Task: estimate the DFT-PBEsol result for Mg substituting for Ni at the Σ3 (112)[11̄0] symmetric tilt grain boundary in CsCl-type NiAl (GB solute coverage = 1.24 atoms nm⁻²) (remark: not checked against measurements).
Answer: segregation energy from the same sort of site in bulk NiAl (negative if bound) at the most stable site -0.47 eV